First-principles data

Calculations on Pb substituting for Ga in D019 Ti3Ga in P63/mmc (1 in 6) with WC (remark: doubtful: it includes the strain energy of another functional's geometry) yield a substitutional energy of 1.1 eV.
With MACE-MPA-0 (machine-learned potential), we obtain for the neutral Ge vacancy (site 5 of 6) in ordered Si₀.₅Ge₀.₅ in Cm, monoclinic (36-atom cell, Ge-rich) an E_form of 2.7 eV.
Calculations on the (10-10) surface of WMoGe2 in P-3m1 (8.2 Å film) with PBEsol yield an average nearest-neighbor distance of 2.500 angstrom, a film thickness t from the outermost nuclear positions of 7.222 angstrom and a minimum atomic pair distance r_min of 2.457 angstrom.
Calculations on a sheet of SnZnS2 in R3m (4 layers) with PBE0@PBE yield a calculated bandgap energy of 1.6 eV.